Calculated properties

When zinc blende AlN is calculated with DFT-r2SCAN, the VBM-referenced Fermi energy at the hole-doping limit is 0.33 eV and the CBM energy minus n-type Fermi-level pinning energy is -1.63 eV.

When Mg3ZnO4 [Pm-3m] is calculated with DFT-r2SCAN, the VBM-referenced Fermi energy at the hole-doping limit is -0.24 eV and the CBM energy minus n-type Fermi-level pinning energy is 0.78 eV.